Relaxed structures from a DFT study of interstitial Pt in GaAl7N8 (Cm)

They can include metastable forms and reference structures, such as a clean host or a free molecule. Learned potentials proposed many of the starting structures, and made any amorphous part.

A periodic cell (Al56Ga8N64Pt), relaxed in r2SCAN:
129
Lattice="-10.0192 -6.2314 0.0014 10.0192 -6.2314 -0.0014 -0.0004 -6.2314 10.7936" pbc="T T T"
N 3.024 -9.322 0.009
Ga -9.989 -6.251 0.019
N 3.076 -6.252 0.006
N 8.073 -6.222 0.007
N -1.752 -6.117 0.002
Ga -5.01 -3.133 0.003
N -1.871 -3.092 0.016
Al 0.053 -3.067 0.021
Pt -3.446 -8.249 0.35
Al -2.506 -10.884 0.908
Al 2.498 -10.895 0.922
Al -7.284 -7.764 0.907
Al 2.498 -7.782 0.924
N 5.629 -7.799 0.93
Al 7.534 -7.784 0.913
N 5.592 -4.826 0.919
N -4.369 -4.715 0.905
Al 2.5 -4.689 0.946
Al -2.467 -4.649 0.915
N 0.698 -1.571 0.932
N 0.627 -10.876 0.957
N 0.515 -7.79 0.969
N -5.234 -7.687 0.96
N 0.643 -4.593 0.983
Al -1.453 -7.655 1.06
Al -4.985 -10.905 2.704
N -1.902 -10.879 2.703
Al -0.003 -10.896 2.717
N 3.145 -10.929 2.701
Al -9.972 -7.783 2.693
N 3.096 -7.784 2.712
Al 5.023 -7.797 2.704
N 8.141 -7.786 2.702
Al -4.974 -4.709 2.689
N -1.889 -4.671 2.721
Al 0.005 -4.662 2.74
N 3.138 -4.659 2.716
N -7.011 -7.785 2.822
Al -5.112 -7.79 2.766
N -1.659 -7.762 2.885
Al 0.209 -7.785 2.917
Al -2.475 -12.458 3.599
Al 2.461 -12.452 3.62
N 0.567 -12.443 3.614
Al -7.532 -9.351 3.633
N 0.71 -9.399 3.615
Al 2.59 -9.383 3.622
N 5.606 -9.359 3.593
N -4.397 -9.336 3.592
Al -2.491 -9.315 3.586
Al 7.519 -9.336 3.598
N -4.347 -6.262 3.556
Al -2.456 -6.231 3.628
Al 2.562 -6.199 3.628
N 5.64 -6.24 3.565
N 0.602 -3.117 3.587
N 0.68 -6.172 3.662
Ga -0.012 -15.572 5.412
Ga -4.989 -12.471 5.41
N -1.905 -12.463 5.405
Al -0.005 -12.465 5.404
N 3.058 -12.458 5.404
N -6.902 -9.358 5.412
Al -4.995 -9.357 5.392
N -1.95 -9.356 5.405
Ga -0.003 -9.36 5.423
N 3.136 -9.351 5.418
Al 5.039 -9.357 5.403
N 8.057 -9.342 5.405
Ga -5.008 -6.249 5.377
N -1.883 -6.221 5.428
Al 0.018 -6.214 5.437
N 3.081 -6.234 5.419
Al -2.499 -14.011 6.314
N 0.626 -13.984 6.319
Al 2.521 -14.028 6.296
Al -7.5 -10.899 6.31
N -4.384 -10.873 6.314
Al -2.499 -10.914 6.317
N 0.616 -10.944 6.324
Al 2.508 -10.908 6.298
N 5.636 -10.903 6.285
Al 7.521 -10.907 6.309
N -4.384 -7.832 6.308
Al -2.492 -7.789 6.306
N 0.622 -7.759 6.324
Al 2.518 -7.796 6.307
N 5.631 -7.828 6.329
N 0.624 -4.692 6.337
Al 5.001 -10.961 8.034
N -1.875 -14.018 8.098
Al 0.018 -14.026 8.089
N 3.144 -14.034 8.085
N -6.89 -10.901 8.083
Al -4.994 -10.911 8.085
N -1.907 -10.935 8.115
Al -0.017 -10.909 8.082
N 3.111 -10.916 8.076
N 8.112 -10.901 8.102
Al 10.008 -10.902 8.096
Al -4.981 -7.816 8.084
N -1.912 -7.791 8.103
Al -0.019 -7.787 8.097
N 3.09 -7.794 8.103
Al 4.991 -7.805 8.103
N 0.682 -12.462 8.905
Al 2.445 -9.364 8.944
N 5.581 -9.422 8.861
N 0.587 -6.227 8.943
Al -2.506 -15.565 8.984
N 0.65 -15.579 8.964
Al 2.541 -15.585 8.969
N -4.423 -12.462 8.984
Al 2.564 -12.475 8.962
N 5.594 -12.49 8.989
Al 7.512 -12.462 9
Al -7.544 -12.444 8.962
N -4.378 -9.363 8.964
Al -2.471 -9.36 9.011
N 0.556 -9.355 8.979
Al -2.51 -12.502 9.054
Al 0.142 -15.651 10.743
N -7.021 -12.348 10.721
Ga 0.163 -12.291 10.703
Ga 4.788 -9.633 10.666
N 2.92 -9.433 10.733
N -1.717 -15.63 10.756
Al 5.003 -12.547 10.788
Al -5.125 -12.395 10.753

A periodic cell (Al28Ga4N32Pt), relaxed in r2SCAN with forces of up to 0.56 eV/Å left:
65
Lattice="-5.0094 -6.2314 -5.3961 5.0094 -6.2314 5.3961 -5.0098 -6.2314 5.3975" pbc="T T T"
Al -4.767 -7.728 -2.733
N -4.434 -9.389 -1.808
Al -2.242 -9.363 -1.777
N -4.387 -6.189 -1.759
Al -2.523 -6.166 -1.751
Al -2.471 -3.123 -1.778
Al -6.373 -9.523 -1.682
N -1.922 -12.482 0.02
Ga -9.997 -12.439 -0.007
N -6.894 -12.438 -0.004
Al -4.989 -6.22 0.016
N -1.937 -6.222 0.029
N -1.886 -3.123 0.021
N -6.698 -9.393 0.147
N -2.038 -9.352 0.137
Al -0.101 -9.353 0.089
Ga -4.732 -9.335 0.193
N 0.677 -4.65 0.827
Al -7.475 -10.899 0.925
N 0.633 -10.858 0.939
N 0.63 -7.841 0.936
N 0.648 -1.582 0.857
N -4.345 -11.002 0.979
Al -2.482 -10.964 0.972
N -4.34 -7.679 0.985
Al -2.475 -7.744 0.978
Al -2.462 -4.649 0.988
Al -5.233 -13.855 2.618
Al 0.289 -4.818 2.612
N -1.654 -13.984 2.676
N -7.098 -13.931 2.662
N -6.898 -10.9 2.726
Al -5.011 -10.869 2.724
N -1.876 -10.932 2.747
Al 0.015 -10.902 2.726
Al -4.988 -7.763 2.733
N -1.863 -7.807 2.75
Al 0.03 -7.823 2.728
N -1.609 -4.821 2.672
Pt -3.374 -15.061 3.239
Al -2.481 -12.517 3.613
N -4.426 -12.411 3.554
Al -2.491 -9.363 3.602
N 0.65 -9.366 3.578
N -4.392 -9.323 3.59
N 0.667 -6.31 3.622
Al 2.527 -6.305 3.622
N -4.354 -6.194 3.557
Al -2.442 -6.216 3.595
N -5.242 -15.614 3.65
Ga -5.005 -12.482 5.385
N -1.876 -12.504 5.397
N -1.922 -9.354 5.398
Al -4.995 -9.345 5.385
Ga 0.024 -9.341 5.411
Al 0.014 -6.209 5.37
Al -2.475 -10.936 6.24
Al -2.505 -7.775 6.232
Al -2.455 -14.072 6.286
N 0.624 -10.933 6.348
Al 2.515 -7.821 6.337
N 0.563 -7.713 6.279
N -1.866 -14.047 8.11
N -2.039 -11.005 8.053
Al -0.101 -10.95 8.08

A periodic cell (Al56Ga8N64Pt), relaxed in r2SCAN with forces of up to 0.25 eV/Å left:
129
Lattice="-10.0192 -6.2314 0.0014 10.0192 -6.2314 -0.0014 -0.0004 -6.2314 10.7936" pbc="T T T"
N -1.921 -9.34 0.004
N -1.978 -6.199 0.016
N 5.547 -7.691 0.846
Al -2.506 -10.901 0.915
N 0.573 -10.877 0.902
Al 2.46 -10.923 0.869
Al -7.467 -7.778 0.881
Al -2.493 -7.777 0.92
N 0.569 -7.812 0.898
Al 2.449 -7.761 0.852
Al 7.488 -7.807 0.886
N -4.397 -7.742 0.927
N -4.412 -4.704 0.909
Al 2.545 -4.661 0.867
N 5.608 -4.681 0.914
N 0.672 -4.64 0.866
N 0.674 -1.591 0.884
Al -2.504 -4.619 0.971
N 3.007 -11.002 2.625
Al -9.883 -7.714 2.641
N 2.964 -7.691 2.629
N 8.31 -7.728 2.647
Al 4.799 -7.607 2.624
Al 0.174 -4.829 2.614
N -1.895 -10.91 2.707
Al 0.026 -10.891 2.708
Al -5.032 -10.84 2.691
N -6.934 -7.803 2.709
Al -5.009 -7.773 2.703
N -1.877 -7.817 2.711
Al 0.041 -7.831 2.711
N -1.678 -4.808 2.688
Al -5.121 -4.724 2.662
N 3.065 -4.65 2.7
Pt 6.631 -8.917 3.02
N -4.367 -6.216 3.54
N 5.582 -6.142 3.544
Al -2.507 -12.483 3.589
N 0.609 -12.456 3.621
Al 2.489 -12.467 3.602
Al -2.508 -9.356 3.595
N 0.688 -9.364 3.56
Al 2.701 -9.357 3.585
N 4.807 -9.381 3.625
Al -7.512 -9.344 3.615
N -4.422 -9.316 3.598
N 0.626 -6.278 3.643
Al -2.458 -6.249 3.596
Al 2.488 -6.216 3.622
N 0.52 -3.148 3.6
Al -1.429 -3.271 3.764
N -1.912 -12.483 5.393
Al -0.008 -12.461 5.4
N 3.081 -12.441 5.391
Ga 5.036 -12.43 5.38
N -1.951 -9.353 5.394
Ga 0.023 -9.351 5.374
N -6.927 -9.345 5.409
Al -4.996 -9.338 5.397
N -1.896 -6.229 5.41
Al 0.006 -6.246 5.418
N 3.076 -6.247 5.404
Ga 5.025 -6.239 5.391
N 3.004 -9.344 5.493
Al 4.905 -9.344 5.45
N 8.301 -9.378 5.571
Ga 0.211 -15.581 5.655
Al -2.48 -14.044 6.299
Al 2.576 -13.984 6.324
Al -7.443 -10.934 6.334
N -4.397 -10.867 6.32
Al -2.497 -10.912 6.3
N 0.584 -10.95 6.326
Al 2.468 -10.906 6.319
Al 7.545 -10.912 6.328
N 5.655 -10.843 6.308
N -4.396 -7.809 6.314
Al -2.495 -7.794 6.304
N 0.587 -7.758 6.337
Al 2.471 -7.786 6.327
N 5.644 -7.837 6.307
N 0.693 -13.921 6.373
N 0.698 -4.776 6.383
Al -4.998 -14.013 8.088
N -1.89 -14.004 8.11
Al 0.003 -13.995 8.127
N 3.135 -14.016 8.113
Al -10.008 -10.93 8.138
N -6.881 -10.898 8.119
Al -4.986 -10.896 8.107
N -1.905 -10.908 8.097
Al -0.01 -10.9 8.098
N 3.115 -10.899 8.094
Al 5.015 -10.888 8.077
N 8.137 -10.92 8.123
Al -4.988 -7.782 8.102
N -1.906 -7.787 8.103
Al -0.009 -7.792 8.106
N 3.12 -7.781 8.099
N 5.644 -9.338 8.939
Al -2.481 -15.574 8.994
N 0.593 -15.575 8.986
Al 2.502 -15.574 8.986
Al -7.488 -12.465 8.996
N -4.409 -12.462 8.984
Al -2.514 -12.453 9.002
Al 7.502 -12.464 8.992
N 0.623 -12.447 8.961
Al 2.518 -12.448 8.983
N 5.608 -12.437 8.961
Al -2.487 -9.351 8.998
N -4.379 -9.339 8.961
N 0.6 -9.346 8.985
Al 2.504 -9.34 8.976
N 0.632 -6.247 8.973
Al 4.993 -12.413 10.739
Ga -4.991 -15.554 10.774
Al -0.021 -15.577 10.786
N 3.02 -15.575 10.788
Ga 4.976 -15.566 10.791
N -6.898 -12.459 10.778
Al -4.995 -12.455 10.778
Ga -0.036 -12.452 10.776
N 8.042 -12.467 10.791
Ga 9.991 -12.471 10.787
N 3.098 -12.442 10.765
N -1.88 -9.343 10.784
Al 0.018 -9.342 10.78
N 3.081 -9.334 10.77

A periodic cell (Al28Ga4N32Pt, charge -2), relaxed in r2SCAN with forces of up to 0.21 eV/Å left:
65
Lattice="-5.0094 -6.2314 -5.3961 5.0094 -6.2314 5.3961 -5.0098 -6.2314 5.3975" pbc="T T T"
Al -5.01 -7.734 -2.785
N -4.499 -9.337 -1.995
Al -7.354 -9.331 -1.884
Al -2.613 -9.355 -1.844
N -4.455 -6.226 -1.803
Al -2.559 -6.238 -1.767
Pt -1.274 -10.786 -0.312
Ga -9.616 -12.351 -0.06
N -6.919 -9.293 -0.05
Ga -4.881 -9.262 -0.06
N -1.984 -6.255 0.029
Ga -0.03 -6.307 -0.005
N -1.928 -3.077 0.031
Al -0.016 -3.061 -0.007
N -2.826 -12.481 0.067
N -2.757 -9.295 0.074
N 0.567 -4.648 0.81
N 0.701 -7.853 0.882
Al -2.533 -4.665 0.899
N 0.68 -1.563 0.874
Al -7.02 -10.937 0.975
N -4.843 -10.923 1.042
Al -2.664 -7.728 0.958
N -4.566 -7.645 0.957
Al -2.978 -10.911 1.137
N -1.867 -13.967 2.637
Al 0.027 -10.904 2.589
N -1.867 -7.842 2.644
Al 0.003 -7.841 2.615
N -1.854 -4.674 2.636
Al -0.008 -4.683 2.585
Al -5.028 -14.075 2.737
N -6.935 -14.023 2.742
N -1.971 -10.904 2.739
Al -5.024 -7.745 2.735
N -6.877 -10.907 2.916
Al -5.074 -10.908 2.886
N -4.161 -6.274 3.425
N 0.499 -6.244 3.432
N -4.188 -15.551 3.475
N -4.386 -12.504 3.562
Al -2.497 -12.486 3.592
N 0.588 -9.356 3.55
N -4.417 -9.311 3.601
Al -2.518 -9.322 3.584
Al 2.475 -9.333 3.632
Al -2.327 -6.249 3.55
Al 2.4 -6.193 3.584
N -1.77 -6.306 5.341
Al -4.39 -15.729 5.359
N -1.931 -12.447 5.363
Al -0.051 -12.406 5.384
N -1.99 -9.353 5.359
Ga -0.061 -9.408 5.381
Al 0.184 -6.317 5.356
Al -2.564 -10.904 6.207
Al -2.406 -13.99 6.316
N 0.596 -10.939 6.316
Al -2.419 -7.785 6.288
Al 2.353 -7.827 6.335
N 0.463 -7.896 6.367
N -3.855 -17.147 6.501
N -1.967 -10.904 7.943
N -1.913 -13.994 8.158
Al 0.014 -10.915 8.175

A periodic cell (Al28Ga4N32Pt, charge -2), relaxed in r2SCAN with forces of up to 0.29 eV/Å left:
65
Lattice="-5.0094 -6.2314 -5.3961 5.0094 -6.2314 5.3961 -5.0098 -6.2314 5.3975" pbc="T T T"
Al -5.002 -7.807 -2.726
N -4.383 -9.386 -1.899
Al -2.484 -9.388 -1.87
N -4.366 -6.247 -1.901
Al -2.502 -6.188 -1.86
N -2.033 -9.489 -0.101
Al -4.807 -6.188 -0.069
N -2.023 -6.115 -0.076
Al -0.051 -3.056 -0.051
Ga -9.935 -12.433 -0.003
Ga -4.909 -9.359 -0.029
Al -0.133 -9.399 -0.037
N -6.891 -9.289 0.008
Ga -0.059 -6.187 -0.002
N -1.936 -3.036 -0.046
Al -5.149 -12.477 0.099
N -7.043 -12.428 0.189
N -4.26 -7.751 0.805
Al -2.295 -7.812 0.811
N -4.421 -10.972 0.938
Al -2.538 -10.962 0.861
Al -7.537 -10.812 0.938
N 0.601 -10.817 0.919
N -0.321 -7.911 0.949
Al -2.483 -4.583 0.853
N 0.556 -4.511 0.873
N 0.595 -1.581 0.901
Pt 1.236 -6.731 2.093
N -6.895 -14.008 2.723
Al -5.002 -14.012 2.736
N -1.883 -13.994 2.665
Al -5.032 -10.909 2.72
N -1.891 -10.926 2.651
Al 0.001 -10.924 2.683
N -6.92 -10.846 2.704
Al -4.48 -7.823 2.705
Al -0.096 -4.677 2.669
N -1.985 -4.542 2.652
Al -0.467 -8.016 2.838
N -6.343 -7.896 2.757
N -2.319 -7.903 2.782
Al 3.028 -6.243 3.443
Al 2.548 -9.209 3.526
Al -2.489 -15.497 3.621
N -4.363 -12.468 3.585
Al -2.446 -12.464 3.589
N 0.566 -9.39 3.589
N -4.257 -6.138 3.595
N -4.361 -15.506 3.655
N -4.374 -9.48 3.651
Al -2.57 -9.511 3.695
N -0.28 -6.301 3.694
Al -2.292 -6.167 3.671
N -1.654 -12.371 5.262
N 3.106 -6.236 5.342
Ga -0.019 -9.356 5.436
N -1.955 -9.372 5.451
N 0.686 -10.897 6.295
Al -2.537 -7.811 6.338
Al 2.499 -7.752 6.265
N 0.603 -7.746 6.348
Al -1.981 -13.883 6.376
Al -2.496 -11.025 6.372
N -1.637 -10.782 8.058
Al 0.205 -10.836 8.086

A periodic cell (Al28Ga4N32Pt, charge -1, atomic moments summing to 0.8 μB), relaxed in r2SCAN with forces of up to 0.33 eV/Å left:
65
Lattice="-5.0094 -6.2314 -5.3961 5.0094 -6.2314 5.3961 -5.0098 -6.2314 5.3975" pbc="T T T"
Al -5.013 -7.718 -2.775
N -4.583 -9.334 -1.98
Al -2.683 -9.361 -1.919
Al -7.295 -9.332 -1.928
N -4.435 -6.204 -1.823
Al -2.545 -6.213 -1.805
Pt -0.983 -8.67 -0.462
N -1.968 -12.414 0.013
Ga -0.001 -12.379 0.001
N -2.83 -9.43 0.025
N -7.022 -9.338 0.003
Ga -4.859 -9.347 -0.016
N -2.08 -6.145 0.004
N -1.916 -3.076 0.018
Al -0.013 -3.119 -0.011
Al -2.676 -10.959 0.948
Al -2.667 -7.73 0.932
N 0.59 -4.671 0.856
Al -2.545 -4.614 0.902
N 0.58 -1.566 0.851
Al -7.279 -11.015 0.974
N -4.62 -11.02 0.978
N 0.841 -10.955 0.985
N -4.597 -7.657 0.971
N 0.949 -7.702 1.096
N -7.008 -13.962 2.594
N -1.866 -4.713 2.646
Al -0.011 -4.725 2.621
N -1.866 -13.942 2.654
N -1.886 -10.87 2.656
Al 0.025 -10.869 2.659
N -1.914 -7.766 2.68
Al 0.019 -7.776 2.682
Al -5.007 -14.02 2.766
N -6.888 -10.877 2.788
Al -5.023 -10.894 2.774
Al -5.003 -7.747 2.782
N -4.143 -15.619 3.445
N -4.333 -12.419 3.536
Al -2.469 -12.427 3.576
N -4.396 -9.325 3.592
Al -2.502 -9.329 3.559
N 0.606 -9.33 3.568
Al 2.501 -9.317 3.624
N -4.383 -6.177 3.569
Al -2.495 -6.204 3.572
N 0.595 -6.212 3.613
Al 2.487 -6.197 3.607
N -1.855 -12.386 5.344
N -1.887 -6.274 5.333
Ga -5.03 -12.595 5.363
Al 0.012 -12.376 5.365
N -1.979 -9.338 5.36
Ga -0.032 -9.316 5.402
Al -0.021 -6.286 5.382
Al -3.979 -15.582 5.469
Al -2.535 -10.901 6.249
Al -2.552 -7.777 6.224
N 0.583 -10.884 6.311
N 0.604 -7.757 6.334
Al 2.492 -7.759 6.294
Al -2.218 -13.891 6.384
N -1.937 -10.899 8.05
Al 0.002 -10.861 8.098
N -1.84 -13.99 8.216

A periodic cell (Al56Ga8N64Pt, charge +1, atomic moments summing to 0.8 μB), relaxed in r2SCAN with forces of up to 0.11 eV/Å left:
129
Lattice="-10.0192 -6.2314 0.0014 10.0192 -6.2314 -0.0014 -0.0004 -6.2314 10.7936" pbc="T T T"
N -1.917 -9.347 0.001
N -1.968 -6.237 0.018
N 8.052 -6.225 0.017
Ga -4.965 -3.116 0.001
Pt -0.85 -3.114 0.658
Al -2.505 -10.889 0.912
N 0.607 -10.885 0.915
Al 2.511 -10.894 0.902
N -4.425 -7.767 0.917
Al -2.505 -7.805 0.912
N 0.607 -7.809 0.915
Al 2.511 -7.8 0.901
N 5.594 -4.696 0.915
N 0.762 -4.646 0.937
N 0.762 -1.586 0.937
Al -7.364 -7.705 0.972
N 5.492 -7.694 0.969
Al 7.348 -7.678 0.98
N -4.527 -4.769 0.97
Al -2.671 -4.783 0.981
Al 2.656 -4.758 0.971
Al -4.972 -10.904 2.73
N -1.91 -10.9 2.703
Al -0.004 -10.911 2.696
N 3.067 -10.914 2.714
Al 4.955 -10.918 2.739
N -6.862 -7.791 2.737
Al -4.972 -7.792 2.73
N -1.91 -7.795 2.703
Al -0.004 -7.784 2.696
N 3.067 -7.781 2.714
Al 4.955 -7.777 2.739
N 8.08 -7.764 2.746
N -1.939 -4.699 2.748
Al -0.011 -4.653 2.715
N 3.157 -4.672 2.736
Al -0.011 -1.579 2.716
N 0.605 -9.347 3.55
N 0.582 -12.479 3.585
Al 2.482 -12.47 3.6
Al -2.499 -12.441 3.634
Al -7.485 -9.348 3.621
N -4.397 -9.347 3.613
Al -2.499 -9.347 3.608
Al 2.494 -9.348 3.601
N 5.574 -9.347 3.594
Al 7.476 -9.347 3.613
Al -2.499 -6.253 3.634
N -4.387 -6.234 3.573
N 0.582 -6.216 3.585
Al 2.482 -6.226 3.6
N 5.633 -6.23 3.572
N 0.643 -3.116 3.582
Ga -0.002 -15.578 5.408
Ga -5.011 -12.453 5.398
Al 0.003 -12.467 5.388
N 3.056 -12.481 5.38
N -1.895 -12.45 5.416
N -6.906 -9.347 5.412
Al -4.998 -9.347 5.412
N -1.951 -9.347 5.405
Ga 0.001 -9.347 5.389
N 3.11 -9.347 5.398
Al 5.021 -9.347 5.398
N 8.071 -9.347 5.4
Ga -5.011 -6.241 5.399
N -1.895 -6.244 5.416
Al 0.003 -6.226 5.388
N 3.056 -6.214 5.38
Al -2.48 -14.013 6.298
N 0.607 -13.985 6.321
Al 2.497 -14.027 6.3
Al -7.522 -10.899 6.301
N -4.389 -10.876 6.323
Al -2.495 -10.904 6.312
N 0.627 -10.949 6.287
Al 2.516 -10.925 6.261
N 5.653 -10.877 6.293
Al 7.539 -10.913 6.297
N -4.389 -7.818 6.323
Al -2.495 -7.79 6.312
Al 2.516 -7.77 6.262
N 5.654 -7.817 6.292
N 0.627 -7.744 6.287
N 0.607 -4.709 6.321
N 3.205 -10.972 8.026
N 3.205 -7.723 8.026
Al -4.933 -13.979 8.062
N -1.9 -14.007 8.105
Al 0.006 -14.014 8.101
N 3.082 -14.019 8.089
Al 4.971 -14.017 8.077
N -6.937 -10.908 8.09
Al -5.048 -10.909 8.078
N -1.873 -10.884 8.109
Al 0.031 -10.894 8.063
Al 5.086 -10.947 8.061
N 8.119 -10.919 8.104
N -1.873 -7.811 8.109
Al 0.031 -7.8 8.064
Al 0.006 -4.681 8.1
Al 2.752 -9.347 8.728
N 0.858 -9.347 8.757
N -4.491 -9.347 8.891
Al -2.602 -9.347 8.921
N 5.617 -9.348 8.932
Al -2.476 -15.579 8.986
N 0.584 -15.579 8.994
Al 2.5 -15.579 8.992
Al -7.502 -12.462 8.973
Al 2.518 -12.464 8.971
N 5.625 -12.486 8.992
Al 7.526 -12.486 8.997
N -4.394 -12.44 8.994
Al -2.493 -12.44 8.998
N 0.622 -12.439 8.957
N 0.622 -6.255 8.957
Al 1.125 -9.348 10.536
N 2.999 -9.348 10.725
Ga -4.962 -15.578 10.77
Al 0.003 -15.578 10.792
N 3.053 -15.579 10.79
N -6.914 -12.453 10.77
Al -5.026 -12.469 10.77
N 3.106 -12.473 10.768
Al 4.993 -12.456 10.769
Ga -0.005 -12.444 10.79
N -2.64 -9.347 10.769
Ga -0.005 -6.25 10.79

A periodic cell (Al56Ga8N64Pt, charge +1, atomic moments summing to 0.8 μB), relaxed in r2SCAN with forces of up to 0.20 eV/Å left:
129
Lattice="-10.0192 -6.2314 0.0014 10.0192 -6.2314 -0.0014 -0.0004 -6.2314 10.7936" pbc="T T T"
N -2.628 -9.369 0.015
N 3.003 -9.394 0.032
Ga -4.957 -9.35 0.004
Ga -10.001 -6.246 0.026
N -2.005 -6.181 0.005
N 8.074 -6.212 0.007
Ga -4.963 -3.119 0.01
N -1.918 -3.099 0.003
Al 0.003 -3.122 0.002
Al 1.133 -9.55 0.143
Al -7.498 -7.831 0.909
N 0.773 -7.805 0.937
N 5.604 -7.757 0.919
Al 7.524 -7.779 0.906
N -4.436 -4.708 0.936
N 0.612 -4.654 0.922
Al 2.518 -4.666 0.905
Al -2.516 -4.635 0.918
N 0.62 -1.617 0.931
Al 2.755 -11.123 1.042
Al -2.603 -10.96 0.952
N -4.501 -7.707 0.978
Al -2.645 -7.691 0.981
Al 2.664 -7.682 0.96
N 5.534 -4.759 0.966
N 0.872 -11.076 1.052
N -1.871 -10.894 2.682
Al 0.034 -10.927 2.718
Al -10.009 -7.796 2.711
N -6.938 -7.789 2.724
Al -5.048 -7.783 2.742
N -1.89 -7.783 2.699
Al 0.011 -7.81 2.691
N 3.158 -7.78 2.737
Al 5.055 -7.778 2.73
N 8.123 -7.783 2.694
N -1.906 -4.666 2.702
Al 0 -4.68 2.701
N 3.082 -4.68 2.716
Al 4.974 -4.68 2.725
N 3.202 -10.934 2.804
Al -4.939 -4.682 2.761
N 0.651 -9.355 3.548
N 0.593 -12.479 3.63
Al 2.489 -12.481 3.639
Al -2.471 -12.448 3.594
Al -7.521 -9.353 3.614
Al 2.547 -9.352 3.614
N -4.421 -9.35 3.596
Al -2.513 -9.345 3.582
N 5.632 -9.337 3.61
Al 7.528 -9.335 3.596
N -4.356 -6.25 3.585
Al -2.468 -6.232 3.616
N 0.586 -6.246 3.594
Al 2.486 -6.228 3.608
N 5.653 -6.217 3.568
N 0.608 -3.127 3.574
Ga -0.008 -15.575 5.412
Ga -5.016 -12.453 5.389
Al -0.001 -12.466 5.413
N 3.06 -12.467 5.417
N -1.9 -12.449 5.387
N -6.909 -9.345 5.409
Al -4.997 -9.344 5.399
N -1.95 -9.34 5.38
Ga -0.001 -9.343 5.385
N 3.107 -9.343 5.408
Al 5.012 -9.343 5.401
N 8.062 -9.34 5.392
Ga -5.007 -6.234 5.406
N -1.888 -6.225 5.404
Al 0.009 -6.226 5.404
N 3.048 -6.229 5.395
Al -2.524 -13.997 6.258
N 0.62 -13.989 6.337
Al 2.512 -14.019 6.303
Al -7.511 -10.905 6.296
N -4.382 -10.867 6.31
Al -2.491 -10.898 6.29
N 0.607 -10.931 6.313
Al 2.495 -10.899 6.299
N 5.623 -10.873 6.311
Al 7.516 -10.908 6.282
N -4.374 -7.823 6.316
Al -2.483 -7.782 6.297
N 0.605 -7.755 6.319
Al 2.493 -7.79 6.297
N 5.607 -7.809 6.303
N 0.618 -4.7 6.338
N -1.939 -13.995 8.037
Al 0 -17.125 8.117
Al -0.01 -13.999 8.099
N 3.167 -13.987 8.084
N -6.87 -10.92 8.082
Al -4.975 -10.916 8.078
N -1.902 -10.891 8.091
Al 0.002 -10.885 8.089
N 3.079 -10.906 8.085
Al 4.961 -10.917 8.067
N 8.114 -10.89 8.076
Al -4.96 -7.764 8.085
N -1.899 -7.772 8.102
Al 0.006 -7.778 8.103
N 3.073 -7.779 8.084
Al 4.958 -7.768 8.063
Al -2.666 -15.578 8.845
Al 2.661 -15.562 8.884
N 0.621 -12.444 8.947
N 5.497 -9.342 8.879
N 0.759 -15.567 8.98
Al -7.504 -12.465 8.989
N -4.413 -12.468 8.978
Al 2.511 -12.45 8.979
Al -2.519 -12.449 8.97
N 5.619 -12.442 8.989
Al 7.521 -12.44 8.989
N -4.404 -9.344 8.964
Al -2.483 -9.335 8.99
N 0.589 -9.337 8.998
Al 2.504 -9.344 8.993
N 0.619 -6.212 8.976
Pt -0.841 -15.033 10.423
N -6.862 -12.538 10.76
Al -4.989 -12.477 10.765
Ga -0.015 -12.45 10.776
Al 5.013 -12.454 10.774
N 3.127 -12.442 10.764
N 3.065 -9.363 10.788

A periodic cell (Al28Ga4N32Pt, charge +1, atomic moments summing to 0.8 μB), relaxed in r2SCAN with forces of up to 0.16 eV/Å left:
65
Lattice="-5.0094 -6.2314 -5.3961 5.0094 -6.2314 5.3961 -5.0098 -6.2314 5.3975" pbc="T T T"
Al -5.009 -7.775 -2.708
N -4.35 -9.355 -1.942
Al -2.476 -9.356 -1.855
Al -7.498 -9.378 -1.779
N -4.426 -6.235 -1.775
Al -2.484 -6.218 -1.835
Al -2.463 -3.144 -1.8
Ga -4.774 -9.218 -0.115
N -6.782 -9.286 -0.045
N -2.032 -9.282 -0.045
Al -0.107 -9.309 -0.033
Ga 0 -6.262 0.013
Al -4.999 -6.224 0.027
N -1.938 -6.224 -0.011
N -1.884 -3.136 0.011
Pt -8.434 -11.727 0.87
N -4.469 -10.92 0.921
Al -2.26 -10.902 0.929
N -0.214 -10.86 0.949
Al -6.397 -10.795 0.92
N 0.63 -7.871 0.907
N -4.358 -7.722 0.933
Al -2.492 -7.748 0.914
Al -2.493 -4.686 0.905
N 0.626 -4.663 0.906
N 0.605 -1.579 0.895
Al -4.992 -14.058 2.723
N -6.878 -14.03 2.707
N -1.885 -14.046 2.705
Al -5.006 -7.825 2.666
N -1.881 -7.812 2.7
Al 0.01 -7.842 2.678
N -1.899 -4.689 2.705
Al -0.01 -4.692 2.67
N -6.709 -10.893 2.779
Al -4.767 -10.934 2.835
N -2.063 -10.92 2.825
Al -0.141 -10.913 2.799
N -4.394 -6.273 3.51
N 0.589 -6.26 3.519
Al 2.454 -6.259 3.498
N -4.403 -15.614 3.627
N -4.349 -12.549 3.603
N 0.638 -9.385 3.559
N -4.388 -9.308 3.632
Al -2.515 -9.315 3.64
Al -2.458 -6.247 3.602
Al -2.485 -12.531 3.656
Ga 4.71 -6.4 5.185
N 2.823 -6.317 5.342
N -1.886 -12.49 5.435
Al -5.002 -9.381 5.397
N -1.936 -9.373 5.417
Ga 0.01 -9.385 5.4
N -1.678 -6.316 5.37
Al 0.258 -6.335 5.354
Al -2.48 -14.06 6.295
Al -2.493 -10.935 6.299
N 0.631 -10.945 6.325
Al 2.483 -7.877 6.338
Al -2.418 -7.83 6.32
N 0.63 -7.841 6.358
N -1.89 -14.052 8.087
N -1.878 -10.93 8.093
Al 0.02 -10.921 8.092
